Computed values

When TiCoRhIn (F-43m) (double counting: fixed, bands: r2scan, kelvin: 600) is calculated with r2SCAN+DMFT at 600 K with a fixed double counting, paramagnetic, the paramagnet's gap by DMFT is 0.0 eV, the paramagnet's largest lasting local moment along one axis by DMFT is 0.66 μB and the largest instantaneous local moment along one axis by DMFT is 1.53 μB. We ran r2SCAN on Sr2Ge2Si (Immm) and found that its density is 4.08 g/cm³, its energy above competing phases is 298 meV/atom, its cohesive energy is 3.49 eV/atom and its states at Fermi level is 0.74 per eV per atom. When Fr2RbScF6 (110) (Fm-3m) is calculated with r2SCAN, the ionization energy is 7.45 eV. We ran r2SCAN+rVV10 on AuSbP5 (P21/m) (no spin) and found that its density is 5.32 g/cm³, its cohesive energy is 3.49 eV/atom and its states at Fermi level is 0.115 per eV per atom. We ran r2SCAN on YIn3N4 (P-3m1) and found that its formation energy is -0.50 eV/atom. We ran r2SCAN on NbMn2GaC2 (P6_3/mmc) and found that its net magnetic moment is 0.00 μB/atom. We ran HSE06 on Mg19SbC2ON7S2 (P6_3/mmc) and found that its calculated least direct gap is 1.53 eV. When Sc4Ni2In3Si (Pmm2) is calculated with r2SCAN, the largest atomic moment is 0.34 μB, the magnetisation is 0.00 T, the size of the spin polarisation at Fermi level is 0.00 % and the lead of parallel spins over the best other order is -9 meV per magnetic atom. When Au2GaSi2 (P6_3/mmc) is calculated with r2SCAN, the net magnetic moment is 0.00 μB/atom. We ran r2SCAN on Mo2SiO5 (P-1) and found that its formation energy is -2.21 eV/atom. We ran r2SCAN on Ta2VN5 (C2/m) (remark: the magnetic order is undecided) and found that its net magnetic moment is 0.04 μB/atom. When MnNi2 (Immm) is calculated with r2SCAN, the shear modulus is 82 GPa and the Young's modulus is 211 GPa.